Computed values

| Formula | Space group | Functional | Result |
|---|---|---|---|
| Rb3SF | P4/mbm | hybrid DFT (HSE06) | calculated bandgap 3.2 eV |
| cubic Y12Fe6In | Im-3 | DFT (r2SCAN) | avg. Bader vol. (Y) 20.9 Å³; avg. Bader vol. (Fe) 28.1 Å³; avg. Bader vol. (In) 47.8 Å³ |